Computed values

Calculations on B1 TaC (uniaxial strain ε = -1% along [111]) with PBE yield a density of states within about 0.2 eV of the Fermi energy of 0.321 states/eV per atom, an average vF of 9.406 10⁵ m/s, a ΔE vs. the undeformed cell of 1.526 meV atom⁻¹ and a uniaxial stress (tension positive) of -4.179 GPa.